r²SCAN+rVV10//rev-vdW-DF2 predicts that the reaction Co(iPr-dad)2(g) + 4 SiH3Cl(g) → CoSi2(s) + 2 CH3CCH(g) + 2 SiCl2(g) + 3 C2H4(g) + 4 HCN(g) + 10 H2(g) (iPr-dad: 1,4-diisopropyl-1,4-diazabutadiene) (remark: this method missed its lab check, putting depositions too far uphill) has an electronic reaction energy of 16.66 eV, a reaction free energy with each gas at 1 bar (200 °C) of 3.67 eV, a reaction free energy with each gas at 1 bar (300 °C) of 1.36 eV and a reaction free energy with each gas at 1 bar (400 °C) of -0.95 eV. RPBE on r²SCAN geometries predicts that $\mathrm{Fe_{Ta}}$ in hexagonal Ta$_5$N$_6$ (P6$_3$/mcm, hexagonal) (lowest-energy inequivalent site) (remark: not checked against measurements) has a solution energy (against bulk Fe and bulk Ta) of 1.39 eV. PBEsol ΔSCF on HSE06 geometries gives an O atom (bonded to 3 Al at 1.74 to 1.90 Å; 2.6 Å from the defect's centre; 4.7 Å into the amorphous Al2O3 from the other interface) at an O vacancy (charge +2; 5.4 Å into the amorphous Al2O3 from the interface) in a stack of a-Al$_2$O$_3$/β-Ga$_2$O$_3$($\bar{2}$01) (remark: atoms' shifts narrowly missed their lab check; one small model of the interface; the glass has partly ordered; includes a wider rearrangement of the stack; atoms move off their sites; includes this model's interface dipole) a core-level O 1s binding-energy shift (relative to the mean line inside the β-Ga2O3 without the defect) of 0.63 eV, an initial-state part of the O 1s shift (relative to the mean line inside the β-Ga2O3 without the defect) of -0.50 eV and a final-state (screening) part of the O 1s shift (relative to the mean line inside the β-Ga2O3 without the defect) of 1.13 eV. DD-r²SCAN gives $\mathrm{K_{Ga}}$ in β-gallium(III) oxide (C2/m, monoclinic) (Ga site type: 4 × O at mean 1.84 Å, spin polarization 4 μB at q = +2 and 3 μB at q = +1, metastable minimum used for q = +1) (remark: the same atoms are lower as another defect; the spin is unsure; such values missed their lab check) a relaxation energy (charge +2, from the geometry of charge +1) of 1.24 eV, a Huang Rhys factor (charge +2, from the geometry of charge +1) of 31, an effective phonon energy (charge +2, along the +2/+1 configuration coordinate) of 34 meV, a relaxation energy (charge +1, from the geometry of charge +2) of 1.36 eV, a Huang Rhys factor (charge +1, from the geometry of charge +2) of 32 and an effective phonon energy (charge +1, along the +2/+1 configuration coordinate) of 37 meV. r2SCAN meta-GGA gives rhenium diffusion via vacancies in cubic RuTi (Pm$\bar{3}$m, cubic) (on the Ti sublattice, in a pair with one Ti vacancy) (remark: not checked against measurements; activation energies built on it missed their lab check) a migration barrier (in all three dimensions) of 3.77 eV and a top of the highest hop in which the guest moves (above the lowest guest-vacancy pair) of 3.77 eV. optB86b-vdW predicts that ZrSSe (Se/Zr/S, bottom to top) atop monolayer SnSe$_2$, AbC BaC stacking (stacking listed bottom to top, anions in uppercase, layers strained to a common in-plane lattice constant) (remark: not checked against measurements) has an electrostatic potential step (vacuum above minus below) of -48.0 mV, an interlayer shear mode of rigid layers of 16.3 cm-1 and an interlayer breathing mode of rigid layers of 31.2 cm-1. r2SCAN meta-GGA gives an H atom (neighbours Ga at 1.57 Å (which has 4 O); nearest O at 2.45 and 2.49 Å) at an O vacancy with one H 2.9 Å away (charge 0; as H on metal; the missing O was bonded to 3 Ga; the metals nearest to the vacant site are Ga at 1.7 Å, Ga at 1.8 Å, Ga at 2.2 Å, Ga at 3.4 Å and Ga at 3.4 Å) in amorphous Ga-Zn-O with Ga:Zn = 5:1 (remark: a learned potential made the glass; this form is never the stable one in HSE06) a net s spin on the atom (in its PAW sphere) of 0.004 electrons. transition-state theory with Eckart tunneling on ωB97M-V//ωB97X-D3(BJ) predicts that the gas-phase ligand exchange Ti(CH3)Cl3 + Zn(C2H5)2 → Ti(C2H5)(CH3)Cl2 + Zn(C2H5)Cl (remark: not checked against measurements; part of the path wasn't followed, so the barrier may be higher; overstated, as the saddle lies below the reactants) has a log10 of the reaction probability per collision (100 °C, high-pressure limit) of -7.3, a log10 of the reaction probability per collision (200 °C, high-pressure limit) of -7.2, a log10 of the reaction probability per collision (300 °C, high-pressure limit) of -7.1 and a log10 of the reaction probability per collision (400 °C, high-pressure limit) of -7.1. r2SCAN meta-GGA gives a freestanding (100) thin film (t = 0.88 nm) of cubic tantalum nitride (Fm$\bar{3}$m, cubic) (4-layer slab) (remark: not checked against measurements) an excess energy over the bulk crystal (0 K) of 0.127 eV/atom and an excess energy per nominal surface area (0 K) of 0.84 J/m². HSE06-D3(BJ)//r²SCAN+rVV10 gives the ligand transfer F* + SnCl4 → Cl* + SnFCl3, which hands Cl to a top In atom (originally bonded to 6 F) on InF3(01-12) (1.17 nm² cell) (remark: r2SCAN+rVV10 missed its lab check on barriers; a higher saddle may lie on the way; a lower path may exist; a more strongly bound state lies off this path; the barrier may be largely the molecule's release from another site; the saddle may be that of another motion) an overall barrier (largest rise from any state to a later one, desorption included) of 1.32 eV. r²SCAN on HSE06 geometries gives $\mathrm{Bi_{Ti}}$ in anatase (titanium dioxide) (charge 0, spin 1/2, about D2d symmetry, nucleus: O with 2 Ti at 1.97 to 1.99 Å and 1 Bi at 2.18 Å, 2.18 Å from the atom with the most spin, mean of 2 alike) (remark: this charge is never the stable one; in a test radical the isotropic part was over 25% off the all-electron value) an isotropic ¹⁷O hyperfine coupling a of -26.5 MHz and an axial ¹⁷O hyperfine coupling b (A∥ = a + 2b) of -17.4 MHz. LAK on r²SCAN geometries predicts that In-doped GaN (P63mc, 6.25% of Ga sites substituted, 2.7×10²¹ cm⁻³) (periodic dopants in charge state q = 0, undoped lattice parameters from r2SCAN, w/o SOC) (remark: not checked against measurements) has a shift on doping of the lowest level into which the valence band edge splits of -0.407 eV, a spectral weight of the lowest level into which the valence band edge splits of 8 %, a shift on doping of the second-lowest level into which the valence band edge splits of 0.073 eV and a spectral weight of the second-lowest level into which the valence band edge splits of 89 %. PBEsol on HSE06 geometries gives the $\mathrm{Ti_{Zr}}$-$\mathrm{O_{i}}$ complex in monoclinic zirconium dioxide (P2$_1$/c, monoclinic) (charge +1, spin 1/2, about C1 symmetry, nucleus: O with 3 Zr at 2.06 to 2.14 Å and 1 O at 2.27 Å, 2.27 Å from the atom with the most spin) an isotropic ¹⁷O hyperfine coupling a of -15.6 MHz, an axial ¹⁷O hyperfine coupling b (A∥ = a + 2b) of -23.8 MHz, a quadrupole coupling eQVzz/h of ¹⁷O of -1.56 MHz and a net spin on the atom (in its Voronoi cell) of 0.150 electrons. HSE06 ΔSCF on r²SCAN+rVV10 geometries predicts that a Si atom (in C4H12NSi; bonded to 2 H and N, and to O of the surface) of the adsorbed product of the step O-H* + SiH2(NEt2)2 → O-SiH2(NEt2)* + HNEt2 on hydroxylated (111)-oriented slab of bixbyite In$_2$O$_3$ with 3.4 bridged OH groups per nm² (at a coverage of 0.56/nm²) (remark: not checked against measurements; the product may have lower forms) has a core-level Si 2p3/2 binding-energy shift (relative to Si bonded to 2 H and 2 N in gaseous SiH2(NEt2)2) of -0.89 eV. DFT (PBEsol) predicts that $\mathrm{Zn_{i}}$ in 4H-silicon carbide (4H, neutral charge state) (remark: from a small supercell, whose images affect the defect strongly) has an on-site force constant of Zn (softest direction) of 4.6 eV/Å², an on-site force constant of Zn (intermediate direction) of 13.9 eV/Å² and an on-site force constant of Zn (stiffest direction) of 34.6 eV/Å². r2SCAN meta-GGA predicts that cleavage along a (111) plane decorated with H interstitials in cubic iridium (Fm$\bar{3}$m, cubic) (H sheet density 31.27 nm⁻² (2 per primitive in-plane cell), no net charge, cleaved between atomic layers 2.22 Å apart, then relaxed with H on the surface) has a work function (of the face with H) of 5.51 eV. DD-PBE0 on HSE06 geometries gives the $\mathrm{Y_{Zr}}$-$\mathrm{V_{O}}$ complex in zircon-type ZrSiO$_4$ (charge 0, spin 1/2, about Cs symmetry, nucleus: Zr with 7 O at 2.08 to 2.25 Å, 3.14 Å from the atom with the most spin) (remark: this charge is never the stable one) a quadrupole coupling eQVzz/h of ⁹¹Zr of -46.2 MHz and a net spin on the atom (in its Voronoi cell) of 0.047 electrons. CCSD(T)//ωB97X-D3(BJ) predicts that gas-phase dissociative attachment (e + SeCl(NiPr$_2$) → NiPr$_2$⁻ + SeCl) (remark: not checked against measurements) has a thermochemical threshold energy at 0 K of 1.57 eV. r²SCAN ΔSCF gives an In atom (with a share of the trapped electrons; neighbours O at 2.06, 2.28, 2.43 and 2.48 Å; nearest metal Ga at 2.70 Å; 1.53 Å from the defect) at an O vacancy (charge 0; the missing O was bonded to 1 In and 2 Ga; nearest metals Ga at 1.5 Å, In at 1.5 Å, Ga at 2.5 Å, Ga at 3.3 Å and In at 3.4 Å) in amorphous In-Ga-O with In:Ga = 1:2 (remark: not checked against measurements; a learned potential made the glass) a core-level In 3d binding-energy shift (relative to its element's mean in the defect-free film) of -0.14 eV. B3LYP-D4/C-PCM with no outer waters predicts that the monoanion [WO(C$_2$HO$_4$)(C$_2$O$_4$)$_2$(H$_2$O)]⁻ in water solution (pentagonal bipyramidal, singlet, ligand bound by 5 carboxyl O, protonated at carboxyl O; ligand, in any protonation state: oxalate) has a O-H bond length of the most positive H of 0.976 Å, a zero-point energy of 316.6 kJ/mol and a coordination number of W of 7. RPBE//rev-vdW-DF2 predicts that the reaction N2H4* → NH2NH* + H* on Ru(10-15) precovered with 1.2 dmbd per nm² (1.69 nm² cell, dmbd: 2,3-dimethylbutadiene) (remark: not checked against measurements) has a reaction energy (each species adsorbed separately) of -0.42 eV. HISS gives an As vacancy near the interface of pseudomorphic In0.5Al0.5As on In0.5Ga0.5As(001) (6.6 Å into the In0.5Ga0.5As from interface 1, at a site bonded to 2 Ga + 2 In, Fermi level at the VBM of In0.5Ga0.5As, against grey As) (remark: one site in one model; not converged with the cell's size; not checked against measurements) a formation energy (charge -1) of 4.24 eV. HSE06 (relaxed in HSE06) gives interstitial N$_2$ in amorphous Ga-Zn-O (Ga:Zn = 2:1) (next to a void, where at charge 0 it settles as molecular N$_2$, both N atoms lacking metal bonds, Fermi level at the bottom of the conduction band, N$_2$ gas as the reference state) (remark: a learned potential made the glass; not checked against measurements; without dispersion; one site in one model) a formation energy (charge 0) of 1.04 eV. r2SCAN meta-GGA gives an O atom (bonded to 1 In and 3 Zn; to 1 In and 4 Zn without the defect; 3.28 Å from the defect) at an O vacancy holding one H (charge -1; as H on metal; the missing O was bonded to 1 In and 3 Zn; nearest metals Zn at 1.9 Å, Zn at 2.0 Å, Zn at 2.1 Å, In at 2.2 Å and Zn at 3.1 Å) in amorphous In-Zn-O with In:Zn = 1:3 (remark: not checked against measurements; a learned potential made the glass; it may ionize in a larger cell; metals trap two of the electrons, and in HSE06 such forms are almost never as stable as charge +1; without the cell's charged background, about 0.2 eV higher per unit of positive charge; with the core hole its sign may differ) an initial-state O 1s binding-energy shift (relative to its element's mean in the defect-free film) of -0.62 eV and an initial-state O 1s binding-energy shift (relative to the same atom without the defect) of -0.14 eV.